First-principles data

r2SCAN+rVV10 run on wurtzite Al₀.₆₇Sc₀.₃₃N(0001) capacitor with Ti(0001) electrodes under short-circuit boundary conditions, 8 cation planes thick, ordered alloy with zigzag chains of the rarer cation, hcp Ti strained to fit the film, single domain, planes counted from the interface that the polarization points away from (remark: not checked against measurements; an electrode reconstructed; an interface reacted) finished: avg. cation Bader charge, cation plane no. 1 = 0.59 e, avg. cation Bader charge, cation plane no. 2 = 2.22 e, avg. cation Bader charge, cation plane no. 3 = 2.22 e, avg. cation Bader charge, cation plane no. 4 = 2.22 e, avg. cation Bader charge, cation plane no. 5 = 2.23 e, avg. cation Bader charge, cation plane no. 6 = 2.23 e
RPBE run on La₂O₃ (P3̄m1, #164), A-type structure, in tension along [0001], other stresses relaxed finished: true tensile stress at 1% strain = 0.88 GPa, true tensile stress at 2.5% strain = 2.18 GPa, true tensile stress at 5% strain = 4.21 GPa, true tensile stress at 7.5% strain = 5.93 GPa, true tensile stress at 10% strain = 6.97 GPa, true tensile stress at 11.2% strain = 7.17 GPa
r2SCAN+rVV10 run on orthorhombic (Pca2_1) Hf₀.₅Zr₀.₅O₂(001) ferroelectric capacitor with Pt(110) electrodes at zero bias, 8 cation planes thick, ordered alloy, fcc Pt strained to fit the film, abrupt single-domain model, polarization counted from cubic fluorite, at the interface that the polarization points toward (remark: not checked against measurements; the electrode is strained by up to 5.7%; an electrode reconstructed; the film reconstructed here) finished: area-normalised count of contacts from film zirconium to electrode platinum = 12.6 per nm², closest Zr(film)···Pt(electrode) contact = 2.66 Å, mean contact distance d(Zr_film–Pt_electrode) = 3.18 Å
RPBE run on Rh vacancy on the Al/Rh-terminated (211) surface of CsCl-type RhAl, non-reconstructed surface (remark: the same calculation in r2SCAN missed its lab check on pure metals' adatoms; this ideal face wouldn't be stable in equilibrium) finished: Em (∥ [011̄]) = 2.16 eV, Em (⊥ [011̄]) = 2.69 eV